Simulation summary

With HSE06, we obtain for sodium indate (NaInO2) [R-3m] a calculated band gap of 3.6 eV. Experiment gives it a band gap of 3.9 eV (powder).
Calculations on YBC [C2/m] with r²SCAN+rVV10 yield a formation energy of -0.6 eV per atom.
With r2SCAN, we obtain for LaAcO2Te [Cmcm] a density-of-states mass of the electrons of 0.72 mₑ, an electron mass in the lightest direction of 0.46 mₑ, an electron mass in the heaviest direction of 2.41 mₑ, an electrons' distance to the next band at their edge of 0.20 eV, a density-of-states mass of the holes of 3.67 mₑ and a hole mass in the lightest direction of 0.44 mₑ.
With PBEsol, we obtain for Sr2RhIr3 [R-3m] a density of 12.76 g/cm³ and a states at Fermi level of 1.03 per eV per atom.
With r²SCAN, from the optical spectrum, we obtain for LuPdGe [P-62m] a plasma energy of the free electrons of 3.43 eV.
With r²SCAN, for the best-conducting or the mean polarisation, we obtain for NiB [Cmcm] an energy of the lowest plasmon for the best-conducting or the mean polarisation of 23.29 eV.
Calculations on NiHgIn4 [Cmmm] with r²SCAN, from the optical spectrum yield a plasma energy of the free electrons of 3.89 eV.
Calculations on RbCu4S3 [Cmcm] with r²SCAN+rVV10 yield a highest plasma frequency of 3.52 eV and a ratio of the highest to the middle plasma frequency of 3.1.